ScNiGa2 on Si(111) by r2SCAN with HSE06 band edges (remark: this method failed its lab check) → electron barrier 0.33 eV, hole barrier 0.79 eV